Simulation summary

## the reaction MoO2Cl2(g) + 4 BH3(g) → Mo(s) + 2 BH2Cl(g) + 2 BH2OH(g) + H2(g)
rev-vdW-DF2 results
remark: this method missed its lab check, putting depositions too far uphill
reaction energy (electronic): -4.28 eV
free energy change of the reaction at 200 °C, 1 bar of each gas: -4.02 eV
free energy change of the reaction at 300 °C, 1 bar of each gas: -4.02 eV
free energy change of the reaction at 400 °C, 1 bar of each gas: -4.01 eV